DFT results

- Mg3HfTi2Ir3Al3 (Imm2): HSE06 hybrid DFT (remark: doubtful: it includes the strain energy of another functional's geometry) mixing energy relative to MgTiIrAl and MgHfIrAl in the F-43m structure 3.038 meV per atom